[DFT-PBEsol] L21 Co2GaZr: volume = 13.3 Å³ per atom